First-principles data

3C-SiC in F-43m, interstitial H, 3C polytype, charge +1, Cs symmetry, atom: the defect's H, with 1 C and 1 Si as neighbours by r2SCAN meta-GGA => valence angle ∠(C–H–Si) 88 °